First-principles data

When a neutral H interstitial (H_i) in ZrTi3O8 (Cm, monoclinic) (36-atom simulation cell, with respect to the elemental phases) is calculated with AM05 (remark: doubtful: it includes the strain energy of another functional's geometry), the defect formation enthalpy ΔHf is 0.36 eV.